Simulation summary

| Crystal | Symmetry | System | Theory | Remark | Result |
|---|---|---|---|---|---|
| WTi2SnS8 | C2/m | - | MS2 | - | mean density of states in a window of roughly ±0.4 eV centred on E_F 0.365 states/eV per atom |
| V2Pt3SSe9 | P3m1 | +0.75% shear strain between [0001] and [1-100] | PBE+D3(BJ) | - | mean density of states in a window of roughly ±0.4 eV centred on E_F 0.476 states/eV per atom; degree of spin polarisation around E_F 63.75 %; maximum site-projected spin moment 1.454 Bohr magnetons; E_strain 0.094 meV per atom; stress in shear 0.209 GPa |
| Ge2SbInTe5 | P3m1 | +1.2% biaxial strain in the (0001) plane | DFT-PBEsol | - | mean density of states in a window of roughly ±0.4 eV centred on E_F 0.262 states/eV per atom |
| orthorhombic CoZn2O3 | Cmc21 | FM state | DFT-PBE | doubtful | mean density of states in a window of roughly ±0.4 eV centred on E_F 0.171 states/eV per atom; degree of spin polarisation around E_F -85.28 % |
| trigonal ordered W0.5Mo0.5Al5 | P312 | - | SCAN | - | mean density of states in a window of roughly ±0.4 eV centred on E_F 0.180 states/eV per atom |
| tetragonal Ta5Si3 | - | biaxially strained by +1.6% in the (001) plane | DFT-PBEsol | - | mean density of states in a window of roughly ±0.4 eV centred on E_F 0.383 states/eV per atom; E_strain 10.56 meV per atom; avg. in-plane stress (+ = tension) 6.654 GPa |
| hexagonal ordered Ta0.5Nb0.5InSe2 | P-6m2 | at a pressure of 1.5 GPa | DFT-PBE | - | mean density of states in a window of roughly ±0.4 eV centred on E_F 0.363 states/eV per atom |
| trigonal SnSTe | P3m1 | uniaxial [0001] strain of +3% | revPBE+D3 | - | mean density of states in a window of roughly ±0.4 eV centred on E_F 0.328 states/eV per atom |
| Ta2NbCo9 | P-3m1 | - | revTPSS | - | mean density of states in a window of roughly ±0.4 eV centred on E_F 0.932 states/eV per atom |
| W3ZrSe8 | Pmm2 | -1% uniaxial strain along [001] | DFT-PBEsol | - | mean density of states in a window of roughly ±0.4 eV centred on E_F 0.330 states/eV per atom |
| Nb4AlTe8 | F-43m | +3% biaxial strain in the (111) plane | DFT-PBEsol | - | mean density of states in a window of roughly ±0.4 eV centred on E_F 0.540 states/eV per atom; E_strain 14.01 meV per atom; avg. in-plane stress (+ = tension) 3.144 GPa |
| orthorhombic HfNbTi2O8 | Pmmm | biaxially strained by -2% in the (100) plane | DFT-PBE | doubtful | mean density of states in a window of roughly ±0.4 eV centred on E_F 0.351 states/eV per atom; degree of spin polarisation around E_F 22.04 % |
| orthorhombic CoNi7Al8 | Pmmm | biaxially strained by -1% in the (001) plane | DFT-PBE | - | mean density of states in a window of roughly ±0.4 eV centred on E_F 0.463 states/eV per atom; degree of spin polarisation around E_F -1.76 %; maximum site-projected spin moment 0.504 Bohr magnetons; E_strain 1.191 meV per atom; avg. in-plane stress (+ = tension) -1.493 GPa |
| orthorhombic TiRuSi | Pnma | - | DFT-PBE | - | mean density of states in a window of roughly ±0.4 eV centred on E_F 0.584 states/eV per atom |
| orthorhombic Zn3Al2Ge3N8 | Cmm2 | (001) in-plane biaxial strain of +2.25%, no out-of-plane cell relaxation | DFT-PBEsol | - | mean density of states in a window of roughly ±0.4 eV centred on E_F 0.027 states/eV per atom; E_strain 13.10 meV per atom; avg. in-plane stress (+ = tension) 8.459 GPa |
| hexagonal Ti5Ge3 | P63/mcm | uniaxial [1-100] strain of -3% | DFT-PBE | - | mean density of states in a window of roughly ±0.4 eV centred on E_F 0.723 states/eV per atom |